the dissociation of Ir(O)H into IrH and O in the gas phase was studied in ωB97M-V//ωB97X-D3(BJ) (remark: not checked against measurements), where its bond dissociation energy at 0 K equals 4.48 eV.
Within r2SCAN, interstitial hydrogen in amorphous indium gallium oxide (In:Ga = 3:1) (In-bound H in charge state -1, bond length 1.69 Å, min. H···O separation 2.28 Å) (remark: a learned potential made the glass; this method's wavenumbers just missed their lab check) is found to have a highest harmonic wavenumber of H of 1933 cm-1 and a Bader charge of H of -0.34 e.
Within r²SCAN + T-matrix and Boltzmann transport, a N substitutional on P (NP) in InP (uncharged) (remark: this method missed its lab check) is found to have a threshold defect concentration (lowering the lattice thermal conductivity at 300 K by 10%) of 1.5e+19 cm⁻³ and a threshold defect concentration (lowering the lattice thermal conductivity at 300 K by 50%) of 2.3e+20 cm⁻³.
Within rev-vdW-DF2, H2 on the bare (001) surface of TiSi2 in the C54 structure (non-dissociative adsorption, θ = 0.64 nm⁻²) (remark: not checked against measurements; the thin slab distorts; the surface is metastable, as it has a lower form) is found to have an adsorption energy (negative if bound) of -0.39 eV.
Within RPBE//r²SCAN+rVV10, the reaction HCl(g) → Cl(surface) + 1/2 H2(g) on initially unpassivated copper (111) surface with chlorine adsorbed to an areal density of 4.6 atoms/nm² (0.66 nm² supercell) (remark: r2SCAN+rVV10 missed its lab check) is found to have a mean reaction energy (from zero up to this coverage) of -0.58 eV.
An O atom (bonded to 1 In and 2 Zn at 1.92 to 2.04 Å) in a-InGaZnO4 (low density, 5.24 g/cc) (defect-free, melt-quenched sample 4) was studied in LAK on r²SCAN geometries (remark: such values missed their lab check; a learned potential made the glass; the sign means little, as η is near 1), where its quadrupole coupling C_Q of ¹⁷O equals 3.15 MHz.
Within transition-state theory on ωB97M-V//PBE0-D3(BJ), the gas-phase reaction VO(OiPr)3 + NH3 → VO(NH2)(OiPr)2 + iPrOH (remark: not checked against measurements; the barrier from the reactants' complex may be much higher) is found to have a log10 of the rate per molecule in s⁻¹ under 100 Pa of the co-reactant (200 °C) of -6.4, a log10 of the rate per molecule in s⁻¹ under 100 Pa of the co-reactant (300 °C) of -4.8 and a log10 of the rate per molecule in s⁻¹ under 100 Pa of the co-reactant (400 °C) of -3.6.
Within scalar-relativistic CCSD(T), the F–Sc pair (neutral atoms, isolated) (lowest-energy electronic solution found, vs. two non-interacting atoms) (remark: not checked against measurements) is found to have an interaction energy (0.9 Å apart) of 48.11 eV, an interaction energy (1 Å apart) of 28.57 eV, an interaction energy (1.1 Å apart) of 15.98 eV, an interaction energy (1.2 Å apart) of 7.435 eV, an interaction energy (1.3 Å apart) of 1.688 eV and an interaction energy (1.4 Å apart) of -2.005 eV.